First-principles data

Formula & Space group & System & Method & Remark & Surface energy per unit area [J m⁻²] \\
\hline
RbInPo(001) surface & Cmcm & 11.0 Å thin film & TM & doubtful: it includes the strain energy of another functional's geometry & 0.3 \\
V₄NiGa(010) surface & Cmmm & 12.4 Å thin film & SevenNet-0 (machine-learned potential) & - & 3.2 \\